Computed values

formula & space group & case & method & remark & result \\
\hline
FeB-type hafnium monosilicide & Pnma & neutral Si(i), supercell of 32 atoms & DFT (r2SCAN) & - & density of states within about 0.4 eV of the Fermi level 0.311 states/eV per atom \\
TaFeP & Pnma & - & DFT (LDA) & - & formation energy -1.04 eV per atom \\
SnSi2Ge3C6 & Cm & - & SCAN & doubtful: it includes the strain energy of another functional's geometry & formation energy 0.28 eV per atom \\
ordered Cr2S1.5Se1.5 & R3 & neutral Va(Cr) (site 1 of 4), supercell of 30 atoms & DFT (r2SCAN) & - & mean outward shift of the defect site's first shell of neighbours 0.026 Å; largest shift of a host atom 0.095 Å \\
(11-20) Co2AlSi2 surface & P-3m1 & d_slab = 3.9 Å & DFT-PBEsol & - & work function 4.90 eV \\
(0 1 0) ordered Sc0.6Al0.4N surface & Immm & d_slab = 4.4 Å & WC & doubtful: it includes the strain energy of another functional's geometry & surface energy 1.33 J/m² \\
Ga2LaYO6 & R32 & - & DFT-PBE & - & mean electronic relative permittivity 4.836; long-wavelength refractive index (mean over directions) 2.199; birefringence (extraordinary less ordinary index) -0.073 \\
NiPt & - & (110) thin film, roughly 12 Å in thickness, a {100} face of the cubic parent, outermost platinum substituted with silicon & DFT-PBEsol & - & density of states within about 0.2 eV of the Fermi level 1.189 states/eV per atom; spin polarisation near the Fermi level -36.71 %; largest spin moment on one atom 0.538 μB \\